With r²SCAN shifted to the HSE06 gap, we obtain for hexagonal perovskite Ba₅Nb₄O₁₅ a refractive index for 589 nm light polarised normal to the c axis of 2.22 and a real part of the refractive index for E ∥ c at 589 nm of 2.12. With r²SCAN shifted to the HSE06 gap, we obtain for BaWO3(SeO3) in P21/c a refractive index at 589 nm for light polarized almost perpendicular to the bc plane of 1.89, a n at 589 nm along the indicatrix axis 4° from the crystallographic c axis of 2.06 and a n_b(589 nm) of 2.07. Calculations on CoGaO₅Sr₂ in Cmc2₁, No. 36 with r²SCAN+U shifted to the HSE06 gap yield a refractive index for 589 nm light polarised parallel to the a-axis of 2.06, a n_b(589 nm) of 2.07 and a real part of the refractive index for E ∥ c at 589 nm of 1.96. With r²SCAN shifted to the HSE06 gap, we obtain for Ca₃Cu₃O₁₆P₄ in P2₁/c, No. 14 a principal refractive index at 589 nm (12° from a) of 1.66, a n_b(589 nm) of 1.72 and a n at 589 nm along the indicatrix axis 16° from the crystallographic c axis of 1.76. With r²SCAN+rVV10 shifted to the HSE06 gap, we obtain for AuInS₂ in P2₁, No. 4 a refractive index for 589 nm light polarised parallel to the a-axis of 2.67, a refractive index along c* at a wavelength of 589 nm of 2.82 and a n_b(589 nm) of 2.89. Calculations on GaO₃Rh in R3̄, No. 148 with r²SCAN shifted to the HSE06 gap yield a refractive index for 589 nm light polarised normal to the c axis of 2.47 and a real part of the refractive index for E ∥ c at 589 nm of 2.55. With r²SCAN+rVV10 shifted to the HSE06 gap, we obtain for tin(II) selenide (SnSe) in I4mm, No. 107 a refractive index for 589 nm light polarised normal to the c axis of 5.24 and a real part of the refractive index for E ∥ c at 589 nm of 5.19. In the lab, SnSe (Pnma) shows a refractive index of 3.595 (extrapolated to infinite wavelength) and a refractive index of 3.8 (at 589 nm). With r²SCAN shifted to the HSE06 gap, we obtain for BiO₃Sr in C2/c, No. 15 a refractive index at 589 nm for light polarized almost perpendicular to the bc plane of 4.08, a n at 589 nm along the indicatrix axis 3° from the crystallographic c axis of 4.64 and a n_b(589 nm) of 4.46. Calculations on F₆Na₂Pu in Immm, No. 71 with r²SCAN shifted to the HSE06 gap yield a refractive index for 589 nm light polarised parallel to the a-axis of 1.50, a n_b(589 nm) of 1.53 and a real part of the refractive index for E ∥ c at 589 nm of 1.54. Calculations on Be₂CdF₈Rb in C2/m, No. 12 with r²SCAN shifted to the HSE06 gap yield a n_b(589 nm) of 1.43, a refractive index for 589 nm light polarised parallel to the a-axis of 1.45 and a refractive index along c* at a wavelength of 589 nm of 2.00. With r²SCAN shifted to the HSE06 gap+SOC, we obtain for Br₈Cs₃Mg₂Tl in P3̄m1, No. 164 a refractive index for 589 nm light polarised normal to the c axis of 1.76 and a real part of the refractive index for E ∥ c at 589 nm of 1.81. Calculations on Br₈Co₂KRb in P1, No. 1 with r²SCAN+U+rVV10 shifted to the HSE06 gap yield a principal refractive index at 589 nm (29° from b) of 2.30, a principal refractive index at 589 nm (39° from a) of 2.40 and a n at 589 nm along the indicatrix axis 47° from the crystallographic c axis of 2.43. Calculations on F₅NaNp in C2/c, No. 15 with r²SCAN shifted to the HSE06 gap yield a n at 589 nm along the indicatrix axis 3° from the crystallographic c axis of 1.42, a refractive index at 589 nm for light polarized almost perpendicular to the bc plane of 1.46 and a n_b(589 nm) of 1.46. Calculations on CrFHO in P2₁2₁2₁, No. 19 with r²SCAN+U shifted to the HSE06 gap yield a refractive index for 589 nm light polarised parallel to the a-axis of 1.74, a n_b(589 nm) of 1.74 and a real part of the refractive index for E ∥ c at 589 nm of 1.72. Calculations on La₃Rb₃Se₈U in R3̄m, No. 166 with r²SCAN+rVV10 shifted to the HSE06 gap yield a refractive index for 589 nm light polarised normal to the c axis of 2.22 and a real part of the refractive index for E ∥ c at 589 nm of 2.05. Calculations on AgKPRb in P2₁/m, No. 11 with r²SCAN+rVV10 shifted to the HSE06 gap yield a principal refractive index at 589 nm (37° from a) of 2.51, a n at 589 nm along the indicatrix axis 51° from the crystallographic c axis of 3.05 and a n_b(589 nm) of 3.51.